Simulation summary

Q: What does PBEsol give for polar o-phase (Pca21) Hf₀.₇₅Zr₀.₂₅O₂ containing uncompensated O vacancies at a site concentration of 1.56% (stress-free, one quasi-random Hf24Zr8O63 cell, single domain, axis 1 the long one and 3 along the polarization as counted from fluorite) (remark: not checked against measurements)?
A: The elastic constant C44 is 88 GPa, the elastic constant C55 is 90 GPa and the elastic constant C66 is 130 GPa.

Q: What does LDA give for polar orthorhombic (Pca21) ZrO2 with Gd on 6.25% of the cation sites and compensating vacancies on 1.56% of the O sites ((111) film at +1% biaxial strain, one quasi-random Zr30Gd2O63 cell, single domain, axis 1 the long one and 3 along the polarization as counted from fluorite) (remark: not checked against measurements)?
A: The elastic constant C44 is 70 GPa, the elastic constant C55 is 67 GPa and the elastic constant C66 is 104 GPa.